DFT results

| Crystal | Space group | Case | Functional | Remark | Result |
|---|---|---|---|---|---|
| RuTi | Pm-3m, cubic | vacancy-mediated Os diffusion, occupying the Ti lattice site, associated with a missing Ti atom | r²SCAN | - | Bader charge of Os in the lowest-energy configuration -0.53 e; m_Os, lowest-energy state 0 μB; defect relaxation volume in the ground state -7.6 Å^3; shortest Os–Ru interatomic distance in the most stable configuration 2.63 Å; shortest Os–Ti interatomic distance in the most stable configuration 3.00 Å |
| amorphous Ga2O3 | - | O atom (bonded to 3 Ga; 2.50 Å from the defect) at interstitial H (charge -1; as H on metal; nearest metals Ga at 1.7 Å, Ga at 1.8 Å, Ga at 2.6 Å, Ga at 2.9 Å and Ga at 3.2 Å) | HSE06 on r²SCAN geometries | such values missed their lab check; a learned potential made the glass; usually not the lowest form at this charge | ¹⁷O quadrupole coupling constant (C_Q) 5.96 MHz |